First-principles data

formula	space group	system	expt.	method	remark	result
SbSeCl	C2	-	-	rVV10	-	energy relative to the P21/m order 73.08 meV/atom
B4CrFe	P6/mmm, hexagonal	-	-	r²SCAN	doubtful: it relaxed to a cell whose proportions differ from the given one's by over 8%	density of states within about 0.4 eV of the Fermi level 0.404 states/eV per atom; spin polarisation near the Fermi level 8.40 %; largest spin moment on one atom 2.902 μB
CrSi	P213, cubic	-1.5% equibiaxial strain in (110)	-	vdW-DF	doubtful: the average over energy may be far from the value at the Fermi level itself, and can even change the other way	density of states within about 0.2 eV of the Fermi level 1.023 states/eV per atom
Ba2PbTe3	P-3m1, trigonal	+2% equibiaxial strain in (0001)	-	r²SCAN	-	energy relative to the unstrained cell 4.463 meV/atom; mean in-plane stress, positive in tension 0.877 GPa
ordered Cd0.5Hg0.5Se	R3m, rhombohedral	-	-	WC	-	volume 29.2 Å³ per atom
HfSc3Zn4	P4/mmm, tetragonal	-	-	GGA-PBEsol	-	lowest optical phonon at the zone centre (negative if imaginary) 70.78 cm⁻¹
O2Pb	C2/m, monoclinic	-	O2Pb (tetragonal, P42/mnm): formation enthalpy -277.4 kJ/mol (298 K)	MACE-MPA-0 (machine-learned potential)	-	formation energy -0.98 eV per atom
Pu2Pd2In	P4/mbm	-	-	GGA-PBEsol	not the ground state	elastic constant C13 85.26 GPa; elastic constant C33 118.2 GPa; elastic constant C44 45.13 GPa; largest spin moment on one atom 4.843 μB; Poisson's ratio (Hill average) 0.353; longitudinal speed of sound in a polycrystal 3.288 km/s
B2 IrAl	Pm-3m	+1.5% uniaxial strain along [001]	-	GGA-PBEsol	-	volume 13.4 Å³ per atom
BiCoO6Sr2	I4/m, tetragonal	-	-	r2SCAN-L	-	density of states within about 0.2 eV of the Fermi level 0.454 states/eV per atom; largest spin moment on one atom 0.006 μB
Co3NiTi4	Amm2, orthorhombic	-	-	PET-OMat-S (machine-learned potential)	-	volume 13.5 Å³ per atom
VW3Se7Te	P3m1	-	-	rMGGAC	-	magnetic moment 0.08 μB per atom
CoFe3Nb2	P63/mmc, hexagonal	at 4 GPa	-	GAM	-	calculated band gap 0.00 eV
Nb10W	C2/m, monoclinic	-	-	GGA-PBEsol	-	bulk modulus 193 GPa
Zn8S6TeSe	Pm	-	-	Stillinger-Weber (force field)	-	lowest optical phonon at the zone centre (negative if imaginary) 57.09 cm⁻¹
HfSn3S7Se	R3m	-1.6% biaxial strain in the (0001) plane	-	MACE-MPA-0 (machine-learned potential)	-	energy relative to the unstrained cell 3.559 meV/atom; mean in-plane stress, positive in tension -1.496 GPa
CdF6Mo	R-3, rhombohedral	-	-	r2SCANh	-	magnetic moment 0.25 μB per atom
BH5IN	Cmc21, orthorhombic	-	-	LDA	-	calculated band gap 4.11 eV
Ti6CrSb2	Amm2	-	-	GGA-PBEsol	-	longest distance from Sb to its first shell of neighbours 2.824 Å
Au2Ca2Mg	Immm, orthorhombic	-	-	GGA-PBEsol	-	bulk modulus 55 GPa
AlCs3F6	I4/mmm, tetragonal	-	-	HSE	-	calculated band gap 7.82 eV
GeIn2O6Zn	P-3m1, trigonal	-	-	BEEF-vdW	-	lowest optical phonon at the zone centre (negative if imaginary) -47.73 cm⁻¹
Ga4In2SeTe5	Cm, monoclinic	-	-	PET-MAD-S 1.6+D3(BJ) (machine-learned potential)	without LO-TO splitting	highest zone-center phonon 288 cm⁻¹
AsGaNa	C2/m, monoclinic	-	-	PET-MAD-S 1.6 (machine-learned potential)	-	formation energy -0.49 eV per atom